Ga3PAs2 in Cc, +0.75% biaxial strain in the (010) plane by GLLB-SC => electron band mass 0.07 m_0
HgRb₂F₄ in I4/mmm, No. 139, at 1 GPa by r2SCAN => electron band mass 0.62 m_0
SnAlPbLaO₆ in F4̄3m, No. 216 by PBE => electron band mass 0.38 m_0
W2Se3Te, sheet by RPBE => electron band mass 0.43 m_0
Rb2AgSb in Cmcm, +1.6% biaxial strain in the (100) plane, other dimensions held by PBEsol => electron band mass 0.26 m_0
GeSi₂N₄ in Cc, No. 9, -1% (001) biaxial strain by GFN1-xTB (tight binding) => electron band mass 0.72 m_0
Ca3PbF8 in P4/mmm, +1.8% shear strain between [110] and [001] by PBE => electron band mass 1.39 m_0
SnPbO₂, sheet by LDA => electron band mass 1.08 m_0
Cs2SnCdCl6 in P4/mmm by r²SCAN+D3(BJ) => electron band mass 0.36 m_0
HgSO₄ in F4̄3m, No. 216, at 2 GPa by PBE => electron band mass 0.45 m_0
Sn3S4Se2 in P-3m1 by optB88-vdW (remark: doubtful) => electron band mass 0.36 m_0
SnGeSi4N8 in Pm, +2.4% uniaxial strain along [100], other dimensions held by GFN1-xTB (tight binding) => electron band mass 1.36 m_0
vacancy-ordered double perovskite Cs2SnBr6 in Fm-3m by revPBE => electron band mass 0.68 m_0
CuAu-ordered Ga2PAs in P-4m2, -0.8% biaxial strain in the (001) plane by PBE => electron band mass 0.06 m_0
15R-SiC, uniaxially strained by +1% along [0001], zero transverse strain by WC => electron band mass 0.35 m_0 [observed: unstrained SiC (15R, R3m): electron mass = 1 m_e]
CsKH₆PbO₆ in R3, No. 146 by r2SCAN => electron band mass 0.51 m_0
Mo₂W₂S₇Se, sheet, +2% in-plane biaxial strain by PBE => electron band mass 0.36 m_0
Be₂KBO₃F₂ in R32, No. 155 by r2SCAN => electron band mass 0.58 m_0
VTaO₅ in Pm, No. 6 by PBE (remark: doubtful) => electron band mass 1.02 m_0
YLiSeTe in P3m1, No. 156 by AM05 => electron band mass 0.54 m_0
ZnBeS₂ in P6̄m2, No. 187 by PBEsol => electron band mass 0.26 m_0
Cd₂Mg₂P₂BrCl in C2, No. 5 by GLLB-SC (remark: doubtful) => electron band mass 0.49 m_0
GaTlS₂ in I4/mcm, No. 140 by r2SCAN => electron band mass 0.32 m_0
AlBiSc₂O₆ in R3, No. 146 by PBE => electron band mass 0.91 m_0